vanadium gallium carbide (V3GaC2) (No. 194), Vac_{V}^0 center (6-fold site), simulation box of 48 atoms / optB86b-vdW / density of states within about 0.4 eV of the Fermi level 0.551 states/eV per atom
intermetallic MnCuZn2 (No. 47) / DFT (PBEsol) / calculated band gap 0.00 eV
(11-20)-oriented intermetallic Co4NiCu surface (No. 156), 3.7 Å thick film / DFT (PBEsol) / mean distance to the nearest neighbour 2.317 Å / distance between the film's outermost nuclei 2.423 Å / shortest distance between two atoms 2.182 Å
titanium ruthenium silicide (TiRu2Si) (No. 225) / DFT (PBEsol) / shear modulus (Hill average) 141.4 GPa / Young's modulus (Hill average) 360.5 GPa / elastic constant C11 489.9 GPa / elastic constant C12 155.2 GPa / elastic constant C44 126.2 GPa / Poisson's ratio (Hill average) 0.275
beryllium cadmium zinc telluride (Be4CdZn3Te8) (No. 156), Bi_{Zn} center (site 2 of 3), doped with 11.1% bismuth / SG4 / calculated widest gap near the Fermi level 0.890 eV / calculated gap between filled and empty levels 0.000 eV
AuSn2Sb (R-3m) / DFT (PBEsol) / density of states within about 0.2 eV of the Fermi level 0.435 states/eV per atom / mean Fermi velocity 9.722 10⁵ m/s
intermetallic Pt3Al (No. 127), Na_{Pt} center (site 3 of 3), doped with 4.17% sodium / HSE06 hybrid DFT / density of states within about 0.4 eV of the Fermi level 0.374 states/eV per atom
iron platinum nitride (Fe3PtN) (No. 166) / HISS / largest spin moment on one atom 2.956 μB
Ga3In5Te4Se4 (No. 8), free-standing 2D crystal, 1L nanosheet / HSE06+D3(BJ) / calculated smallest direct gap 1.592 eV
D022 Pd3V, Li_{Pd} center (site 2 of 2), 1/24 substitution / r2SCAN meta-GGA / density of states within about 0.4 eV of the Fermi level 0.853 states/eV per atom / spin polarisation near the Fermi level 38.55 % / largest spin moment on one atom 1.653 μB
intermetallic Y2Pt3Cu (No. 194) / optB88-vdW / density of states within about 0.4 eV of the Fermi level 0.428 states/eV per atom
rock-salt indium monophosphide, Si_{In} center, 1/16 substitution / DFT (PBEsol) / density of states within about 0.4 eV of the Fermi level 0.483 states/eV per atom
SnGeTe3 (Ima2) / DFT-LDA (remark: without LO-TO splitting) / top optical phonon 165 cm⁻¹
intermetallic Ag6Al (No. 148) / r2SCAN-L / calculated band gap 0.00 eV
(11-20)-oriented intermetallic MnCo3 surface (No. 187), 3.7 Å thick film / PET-OMat-S (machine-learned potential) / surface energy 2.51 J/m²
intermetallic Y4RuCu3, thin film exposing the (110) face, ≈7 Å thick, Cu → Mn substitution at the outermost Cu sites / r2SCAN meta-GGA / density of states within about 0.2 eV of the Fermi level 0.812 states/eV per atom / spin polarisation near the Fermi level -8.58 % / largest spin moment on one atom 4.318 μB
barium palladium phosphide (BaPd8P2) (No. 12) / DFT (PBEsol) / density of states within about 0.4 eV of the Fermi level 0.436 states/eV per atom / shear modulus (Hill average) 49.45 GPa / Young's modulus (Hill average) 133.2 GPa / Poisson's ratio (Hill average) 0.347 / longitudinal speed of sound in a polycrystal 4.640 km/s / transverse speed of sound in a polycrystal 2.248 km/s
YB6 (Pm-3m), Se substituting for B, 1 in 24 / DFT-LDA (remark: doubtful: it includes the strain energy of another functional's geometry) / substitution energy 3.74 eV
Sn4S3SeTe4 (No. 8), V_{Sn}^0 center (site 3 of 3), simulation box of 48 atoms / r2SCAN meta-GGA / density of states within about 0.4 eV of the Fermi level 0.277 states/eV per atom
CdHg2Se2Te (Cmc21), (110) surface, 19.8 Å film / DFT (PBEsol) / ionization potential 5.18 eV
CuRhSiS4 (Imma), Ir substituting for Rh, 1 in 4 / PET-OMAD-S+D3(BJ) (machine-learned potential) / substitution energy 0.30 eV
Sc2Zr3N4 (P-3m1) / MS-PBEl / density of states within about 0.4 eV of the Fermi level 0.348 states/eV per atom
SrGeN2 (No. 14) / PET-MAD-S 1.6 (machine-learned potential) / volume 15.2 Å³ per atom
barium tin sulfide (BaSnS3) (No. 62), (010) facet, 5.9 Å thick film / DFT-LDA / ionization potential 5.50 eV
HgLi2HF6 (No. 12), V_{F}^0 center (next to 1 Hg and 2 Li), simulation box of 30 atoms / r2SCAN+SOC / density of states within about 0.4 eV of the Fermi level 0.187 states/eV per atom
(010)-oriented Bi2AgO3F surface (No. 11), 7.1 Å thick film / DFT-LDA (remark: doubtful: it includes the strain energy of another functional's geometry) / surface energy 0.67 J/m²
Li3VF6 (C2/c), neutral F vacancy (site 1 of 9), 60-atom cell, from the pure elements / HSE06 hybrid DFT (remark: doubtful: it includes the strain energy of another functional's geometry) / defect formation energy 5.45 eV
(001)-oriented intermetallic CaMg2Ir surface (No. 63), 12.0 Å thick film / r2SCAN meta-GGA / calculated band gap 0.00 eV
Ba2F2BrI (No. 99), V_{F}^0 center, simulation box of 24 atoms / r2SCAN meta-GGA / net spin moment of the cell 1 μB / largest spin moment on one atom 0.042 μB
ytterbium nickel phosphide (Yb2Ni12P7) (No. 174), As_{P} center (3-fold site), 1/14 substitution / SG4 (remark: doubtful: the average over energy may be far from the value at the Fermi level itself, and can even change the other way) / density of states within about 0.4 eV of the Fermi level 0.571 states/eV per atom
(100)-oriented intermetallic NbPd7 surface (No. 139), 3.9 Å thick film / r2SCAN meta-GGA / mean distance to the nearest neighbour 2.598 Å / distance between the film's outermost nuclei 2.977 Å / shortest distance between two atoms 2.485 Å
Ba5CaMg4 (P4/mmm), (101) surface, 8.4 Å film / r2SCAN meta-GGA (remark: doubtful) / density of states within about 0.2 eV of the Fermi level 1.213 states/eV per atom